O on Se's site in 2H-WSe2 (P63/mmc) (with the pure elements as reservoirs) was studied in HSE06 (remark: not checked against measurements), where its E_form (E_F at midgap) equals -1.28 eV, its thermodynamically stable charge state at E_F = E_VBM + E_g/2 equals 0.00 e and its formation energy at the VBM for charge state 0 equals -1.28 eV. Within a collision-limit estimate on ωB97M-V//PBE0-D3(BJ), the gas-phase reaction Cu(guan) → Cu + guan (guan: N,N'-diisopropyl-2-dimethylamidoguanidinato) (remark: not checked against measurements) is found to have a log10 of the upper limit to the high-pressure-limit rate constant (s⁻¹) at 200 °C of -12.1, a log10 of the upper limit to the high-pressure-limit rate constant (s⁻¹) at 300 °C of -7.1 and a log10 of the upper limit to the high-pressure-limit rate constant (s⁻¹) at 400 °C of -3.5.